{"formula": "inverse perovskite Ba3PbO", "sg": "Pm-3m", "case": "(100) surface", "xc": "r2SCAN", "E_surf [J/m2]": 0.63}
{"formula": "(001) Hf2Ag surface", "sg": "I4/mmm", "case": "same orientation, cut at a different position", "xc": "r2SCAN+rVV10", "E_surf [J/m2]": 1.75}
{"formula": "(021) MgPt3O6 surface", "sg": "Cmmm", "xc": "r2SCAN", "E_surf [J/m2]": 1.36}
{"formula": "(100) PdO2 surface", "sg": "Pnnm", "xc": "r2SCAN", "E_surf [J/m2]": 1.72}
{"formula": "(112) BaCN2 surface", "sg": "I4/mcm", "xc": "r2SCAN+rVV10", "E_surf [J/m2]": 0.64}
{"formula": "(100) SrSI surface", "sg": "P21/c", "xc": "rev-vdW-DF2", "E_surf [J/m2]": 0.13}
{"formula": "(221) NbRe surface", "sg": "Pm-3m", "xc": "PBE", "E_surf [J/m2]": 3.21}
{"formula": "(001) HfGa2 surface", "sg": "I41/amd", "xc": "r2SCAN", "E_surf [J/m2]": 1.40}
{"formula": "NbRh", "sg": "Pmma", "case": "(001) surface", "xc": "PBE", "E_surf [J/m2]": 2.21}
{"formula": "La2SbO2", "sg": "I4/mmm", "case": "(103) surface", "xc": "r2SCAN+rVV10", "E_surf [J/m2]": 0.81}
{"formula": "(110) B2 ScRh surface", "sg": "Pm-3m", "xc": "r2SCAN", "E_surf [J/m2]": 1.83}
{"formula": "(331) CaScPd2 surface", "sg": "Fm-3m", "xc": "PBE", "E_surf [J/m2]": 0.89}
{"formula": "(0001) RbKAl2Ge2 surface", "sg": "R3m", "xc": "r2SCAN", "E_surf [J/m2]": 0.11}
{"formula": "(10-10) WSiO5 surface", "sg": "P321", "xc": "r2SCAN+rVV10", "E_surf [J/m2]": 1.21}
{"formula": "(11-23) CaLaSi surface", "sg": "P63/mmc", "xc": "r2SCAN", "E_surf [J/m2]": 0.62}
{"formula": "(100) ThTe surface", "sg": "Pm-3m", "xc": "PBE", "E_surf [J/m2]": 0.95}
{"formula": "(10-11) SrAlSi surface", "sg": "P-6m2", "xc": "r2SCAN+rVV10", "E_surf [J/m2]": 0.87}
{"formula": "(010) orthorhombic CrB surface", "case": "spin-paired calculation", "xc": "PBE", "E_surf [J/m2]": 3.28}
{"formula": "RbAu4Sn5", "sg": "I-4", "case": "(321) surface", "xc": "r2SCAN", "E_surf [J/m2]": 0.40}
{"formula": "Li2AuGe", "sg": "F-43m", "case": "(111) surface", "xc": "PBE", "E_surf [J/m2]": 0.55}
{"formula": "(010) CeOs2RhB2 surface", "sg": "Cmmm", "xc": "r2SCAN", "E_surf [J/m2]": 2.18}
{"formula": "(100) B2 RhGa surface", "xc": "r2SCAN", "E_surf [J/m2]": 1.52}
{"formula": "(001) BaPdP surface", "sg": "P21/c", "xc": "r2SCAN", "E_surf [J/m2]": 0.73}
{"formula": "WMoB6", "sg": "R3m", "case": "(01-12) surface", "xc": "r2SCAN", "E_surf [J/m2]": 3.03}